Task: estimate the LAK on r²SCAN geometries result for an In atom (bonded to 6 O; 3.28 Å from the defect) at an O vacancy holding one H (charge -1; as H on metal; the missing O was bonded to 1 In, 1 Ga and 1 Zn; nearest metals Ga at 1.5 Å, In at 1.9 Å, Zn at 2.4 Å, Ga at 3.4 Å and Ga at 3.6 Å) in amorphous indium gallium zinc oxide with an atomic ratio of In:Ga:Zn = 2:1:1 (remark: such values missed their lab check, which had only other elements; a learned potential made the glass; it may ionize in a larger cell; metals trap two of the electrons, and in HSE06 such forms are almost never as stable as charge +1).
Answer: quadrupole coupling C_Q of ¹¹⁵In 211 MHz

Task: estimate the HSE06 on r²SCAN geometries result for an O atom (bonded to 1 Ga and 2 Zn at 1.82 to 1.97 Å) in amorphous indium gallium zinc oxide with an atomic ratio of In:Ga:Zn = 1:1:2 (quenched structure 8, no defects) (remark: such values missed their lab check; a learned potential made the glass; the sign means little, as η is near 1).
Answer: quadrupole coupling C_Q of ¹⁷O 4.61 MHz

Q: What does rev-vdW-DF2 give for C2H5 on Ru(0001) with 11.8 preadsorbed F atoms per nm² (1.02 nm² surface supercell) (remark: the layer rearranges into a higher form than its reference, and a lower one may exist)?
A: The shortest bond from adsorbate C to surface Ru is 2.20 Å, the shortest bond from adsorbate H to surface Ru is 1.94 Å, the longest C-H bond length within the adsorbate is 1.15 Å and the C-C bond length within the adsorbate is 1.53 Å.

Q: What does RPBE//rev-vdW-DF2 give for atomic H adsorbed on Ir(211) precovered with 1.6 acac per nm² (1.82 nm² cell, acac: acetylacetonate) (remark: the same calculation in rev-vdW-DF2 missed its lab check on clean surfaces; the layer has a lower arrangement that the search missed; the search may have missed a lower arrangement of the layer)?
A: The formation energy (against H2(g)) is -0.62 eV.

Q: What does DD-RSH-CAM give for Ta on Al's site in InAlP2 (space group P-4m2) (remark: spin-orbit coupling matters here, and is left out; less sure for a partly filled d or f shell)?
A: The transition level above valence band (+2/+1) is 0.54 eV, the transition level below conduction band (+2/+1) is 1.83 eV, the transition level above valence band (+1/0) is 1.14 eV, the transition level below conduction band (+1/0) is 1.23 eV, the transition level above valence band (0/-1) is 2.26 eV and the transition level below conduction band (0/-1) is 0.12 eV.

Task: estimate the HSE06 ΔSCF on r²SCAN+rVV10 geometries result for a C atom (in C12H14O3Y; bonded to 3 H and C; one of 2 alike) of the adsorbed product of the step O-Y(MeCp)2* + O3 → O-Y(MeCp)(MeCpO3)* (earlier: Y(MeCp)3 binds at O-H and loses MeCp as MeCpH) on hydroxylated α-cristobalite SiO2(101) (single silanols, 4.9 OH/nm²) (coverage = 0.61/nm2) (remark: its lab check passed, but had no case like this; the product may have lower forms).
Answer: core-level C 1s binding energy (from the vacuum level of the adsorbate-free surface, calibrated to one measured line) 290.14 eV

Task: estimate the ωB97M-V/C-PCM//B3LYP-D4 result for the splitting of the silicon–hydrogen bond of SiH(SiH3)2–H (a cluster mimicking silicon) by HF dissolved in water (6 extra explicit H2O, [etchant] = 1 M, associative pathway) (remark: this method missed its lab check).
Answer: Gibbs energy of the reactant complex relative to the separated reactants (25 °C) 39.1 kJ/mol, Gibbs energy of the first transition state relative to the separated reactants (Si-F forms and 2 H transfers, 25 °C) 90.7 kJ/mol, Gibbs energy of the intermediate relative to the separated reactants (adduct, 25 °C) 84.4 kJ/mol, Gibbs energy of the second transition state relative to the separated reactants (Si-H breaks and H transfer, 25 °C) 92.2 kJ/mol and Gibbs energy of the product complex relative to the separated reactants (25 °C) -29.1 kJ/mol

Q: What does HSE06 give for nickel on the silicon site (NiSi) in sinoite (Si2N2O) (charge +1, spin 5/2, about C1 symmetry, nucleus: N with 2 Si at 1.75 Å and 1 Ni at 1.89 Å, 1.89 Å from the atom with the most spin, mean of 2 alike)?
A: The net p spin on the atom (in its PAW sphere) is 0.526 electrons.

Q: What does r²SCAN+rVV10 give for the band of the bend of CH bonded to two C and Ru (mixed with the skeletal bend at CH bonded to two C and Ru; the 4th highest in wavenumber of 4 such; 6 modes per cell) at the reacting site after the step N-H* + Ru(EtCp)(dmpd) → N-Ru(EtCp)* + Hdmpd (dmpd = 2,4-dimethylpentadienyl) on β-Si3N4(0001) (NH2: 6.0 nm⁻², NH: 6.0 nm⁻²) (1.5 nm² supercell) (remark: such values missed their lab check in r2SCAN+rVV10; the product may have lower forms)?
A: The harmonic wavenumber of the band's lowest mode is 807 cm-1, the harmonic wavenumber of the band's highest mode is 904 cm-1, the harmonic wavenumber (as seen by a field normal to the surface) is 856 cm-1 and the harmonic wavenumber (as seen by a field parallel to the surface) is 864 cm-1.

Q: What does r2SCAN give for ZnS in the cubic F-43m structure with 6.25% of the S atoms replaced by Br (1.6×10²¹ cm⁻³) (neutral dopants arranged periodically, fixed undoped r2SCAN cell, without spin-orbit interaction) (remark: the same calculation in HSE06 missed its lab check)?
A: The computed change in the band gap on doping (between the host-like band edges) is -0.010 eV.

Task: estimate the r²SCAN+rVV10 result for a PbZr0.5Ti0.5O3(001) thin-film capacitor (polar tetragonal P4mm phase) with Ni-terminated NiAl(001) electrodes at zero bias (short circuit) (16 cation planes thick, ending in (Zr,Ti)O2 below and PbO above, ordered alloy, CsCl-type NiAl strained to fit the film, abrupt single-domain model, polarized toward the top interface, planes counted from the interface that the polarization points away from) (remark: not checked against measurements).
Answer: density of states at the Fermi level in cation plane 7 2.2e-06 per eV per cation, density of states at the Fermi level in cation plane 8 5e-06 per eV per cation, density of states at the Fermi level in cation plane 9 1.9e-06 per eV per cation, density of states at the Fermi level in cation plane 10 3.6e-05 per eV per cation, density of states at the Fermi level in cation plane 11 4.5e-05 per eV per cation and density of states at the Fermi level in cation plane 12 0.00041 per eV per cation

Task: estimate the r²SCAN on r²SCAN+rVV10 geometries result for an O atom (bonded to C; one of 2 alike) of intact adsorbed dicobalt hexacarbonyl tert-butylacetylene on clean (110) surface of molybdenum (coverage = 0.65/nm2) (remark: partly dissociated, with a bond stretched by over 18%).
Answer: Bader charge of O (ground state) -1.14 e

Q: What does r²SCAN-D4/SMD//B3LYP-D4 give for the aqueous cleavage of the W-N bond of WO2(OH)-NHWO2OH (a cluster model of the oxidised surface of a nitride of W) by water (3 further explicit waters, in pure water, hydrolysis) (remark: this method missed its lab check; includes the metal's uptake of water; the metal may hold too few waters; forms with a further bridge, which can be much lower, were left out)?
A: The Gibbs energy of the reactant complex relative to the separated reactants (25 °C) is -59.2 kJ/mol, the Gibbs energy of the transition state relative to the separated reactants (W-N breaks, 25 °C) is -36.0 kJ/mol and the Gibbs energy of the product complex relative to the separated reactants (25 °C) is -116.0 kJ/mol.

Task: estimate the PBEsol on HSE06 geometries result for bismuth on the hafnium site (BiHf) in baddeleyite-type HfO2 (charge 0, spin 1/2, about C1 symmetry, nucleus: Hf with 7 O at 2.03 to 2.24 Å, 3.93 Å from the atom with the most spin) (remark: this charge is never the stable one).
Answer: net spin on the atom (in its Voronoi cell) 0.007 electrons

Q: What does HSE06 give for F on N's site with added H near the interface of SiO2 on the polar faces of GaN (3.2 Å deep in GaN, interface 1, Ga-face (0001) GaN/SiO2) (remark: one site in one model; not checked against measurements)?
A: The passivation reaction energy (negative if exothermic) exchanging atoms with H2 molecules (Fermi level at mid-gap of GaN) is 0.66 eV.

Task: estimate the binary-encounter-Bethe (BEB) theory on G0W0 levels//ωB97X-D3(BJ) result for gaseous TaO (name: tantalum monoxide) (remark: not checked against measurements).
Answer: peak total electron-impact ionization cross section 7.53 Å² and electron energy at the peak of the ionization cross section 63 eV

Task: estimate the ωB97X-D3(BJ) result for the complex between the products HfH3(CH3O) and CH3OH of the gas-phase HfH2(CH3O)2 + H2 protolysis (multiplicity: singlet).
Answer: entropy at 298 K and 1 bar relative to the separated reactants -121.6 J/(mol K) and total Hirshfeld charge on the first reactant's atoms 0.02 e

Task: estimate the rev-vdW-DF2//r²SCAN+rVV10 result for the etch step F2(g) → F (on 1 O and 1 Zr) + F (on 1 Zr), with the surface's Zr-O parted (F2 breaking its F-F bond) on bare monoclinic ZrO2(-111) (1.33 nm² cell) (remark: not checked against measurements).
Answer: reaction energy (from the separated reactants to the product) -2.26 eV

Task: estimate the ωB97M-V//ωB97X-D3(BJ) result for gaseous Pt(OH)(acac) (name: (acetylacetonato)(hydroxo)platinum).
Answer: Pt 5d share of the extra electron's orbital in the relaxed anion 47 %, Pt 6s share of the extra electron's orbital in the relaxed anion 27 %, O 2p share of the extra electron's orbital in the relaxed anion 19 % and root-mean-square radius of the extra electron's orbital in the relaxed anion 1.7 Å

Q: What does LC-ωPBE-D3(BJ)/SMD//B3LYP-D4 give for the aqueous cleavage of the Si-N bond of SiF3-N(SiH3)2 (a cluster model of silicon nitride) by water (1 further explicit water, in pure water, associative path) (remark: this method missed its lab check; ωB97M-V's Si-N barriers are far below those from measured etch rates)?
A: The Gibbs energy barrier at 25 °C (largest rise from the reactants or any minimum reached first) is 59.0 kJ/mol and the log10 of the Eyring rate per bond in s⁻¹ (25 °C, in pure water) is 2.5.

Task: estimate the HSE06 result for an O vacancy in amorphous In-Ga-Zn oxide (In:Ga:Zn = 1:4:1) (mean over sites) (remark: a learned potential made the glass; not checked against measurements).
Answer: lowest single-hop barrier (charge +2, the vacancy moves) 0.67 eV

Task: estimate the r²SCAN+rVV10 result for the reaction NH3(g) → NH2* + H* (dissociative adsorption; NH2 goes to the Ge atom and H to the Sn atom) at neighbouring atoms of two dimers in one row (bare Ge and bare Sn) on bare Ge(001)-2×1 surface (surface cell area 2.56 nm²).
Answer: length of the new N-Ge bond in the product 1.86 Å and length of the new H-Sn bond in the product 1.72 Å

Task: estimate the r²SCAN on HSE06 geometries result for copper on the tin site (CuSn) in rutile SnO2 (space group No. 136) (charge 0, spin 3/2, about C2v symmetry, nucleus: Sn with 6 O at 2.02 to 2.22 Å, 3.92 Å from the atom with the most spin, mean of 2 alike) (remark: the ground state is unsure; the isotropic part lacks core polarization).
Answer: isotropic ¹¹⁹Sn hyperfine coupling a 46.2 MHz and axial ¹¹⁹Sn hyperfine coupling b (A∥ = a + 2b) 1.26 MHz

Q: What does r²SCAN+rVV10 give for the reaction WF6 → WF5* + F* (dissociative adsorption) on clean (110) surface of InP (surface cell area 1.47 nm²)?
A: The zero-point correction to the activation barrier (from the adsorbed state) is -0.03 eV, the zero-point correction to the transition-state energy (relative to the separated reactants) is 0.00 eV, the zero-point correction to the adsorption energy before reaction is 0.02 eV and the zero-point correction to the reaction energy (from the separated reactants to the product) is -0.03 eV.

Q: What does r2SCAN give for boron on the oxygen site (BO) in Mg1 O1 (charge state 0, 3 unpaired spins)?
A: The displacement of B from the lattice site is 0.00 Å.

Q: What does TASK on r²SCAN+rVV10 geometries give for a shorted FeCAP made of (001)-oriented Pca21 Hf0.5Zr0.5O2 and Mo(110) electrodes (8 cation planes thick, ordered alloy, bcc Mo strained to fit the film, abrupt single-domain model, polarization counted from cubic fluorite, with Ti in place of all the outermost cations at its top interface) (remark: not checked against measurements; such voltages were far off in lab checks, mostly with the wrong sign)?
A: The built-in voltage (top electron barrier minus bottom, at zero displacement field) is 0.09 V.

Q: What does HSE06 give for a defect pair of a lanthanum monovacancy and fluorine on the oxygen site (VLa–FO) in A-La2O3 (charge -3, spin 1/2, on the O site with 4 La at a mean 2.39 Å, about Cs symmetry, nucleus: La with 6 O at 2.38 to 2.73 Å and 1 F at 2.48 Å, with the most spin, mean of 2 alike) (remark: hardly checked against measurements for such a metal; the orbital term is left out, and may be large; the isotropic part lacks core polarization)?
A: The principal ¹³⁹La hyperfine value (smallest in size) is 4.56 MHz, the principal ¹³⁹La hyperfine value (middle in size) is -12.1 MHz and the principal ¹³⁹La hyperfine value (largest in size) is -12.5 MHz.

Task: estimate the LAK on r²SCAN geometries result for an O atom (bonded to 1 Ga and 2 Zn; 3.15 Å from the defect) at interstitial H (charge -1; as a hydroxyl; nearest metals Ga at 2.5 Å, Zn at 2.6 Å, Zn at 2.7 Å, Zn at 2.8 Å and Ga at 2.8 Å) in a-GaZnO (Ga:Zn = 1:2) (remark: such values missed their lab check; a learned potential made the glass; metals trap two of the electrons, and in HSE06 such forms are almost never as stable as charge +1).
Answer: quadrupole coupling C_Q of ¹⁷O 3.82 MHz

Task: estimate the r²SCAN with HSE06 band edges result for lithium on the boron site (LiB) in zinc-blende BN (remark: may be too deep; the host's gap may be too narrow).
Answer: transition level above valence band (+1/0) 0.73 eV and transition level below conduction band (+1/0) 5.06 eV

Q: What does harmonic transition-state theory on RPBE//rev-vdW-DF2 give for the reaction Al(CH3)3* → Al(CH3)2* + CH3* on Al/Sc-terminated Al3Sc(111) precovered with 2.5 (MeCp) per nm² (2.03 nm² surface supercell) (remark: the surface itself rearranges; the layer rearranges into a higher form than its reference, and a lower one may exist; may include a further rebuilding of the surface; any barrier to entering the layer is left out)?
A: The log10 of the reaction probability per collision from the gas (300 °C, if the layer doesn't block it) is -20.5.

Task: estimate the RPBE//rev-vdW-DF2 result for the dissociation of adsorbed CH2 into adsorbed CH and H on the Co/Si-terminated CoSi2(110) surface (remark: a much lower path may exist).
Answer: activation barrier from the adsorbed reactant 1.30 eV

Task: estimate the r2SCAN result for a single O atom inserted into amorphous Cu50Zr50 (average over simulation cells) (remark: not checked against measurements; a site's energy may be too low, if the glass itself settled; a most stable site has a host atom moved to another place, and a lower one may have been missed; a learned potential made the glass).
Answer: zero-point correction to the solution energy at the most stable site (from triplet O2 gas) 0.02 eV and zero-point correction to the activation energy of diffusion -0.01 eV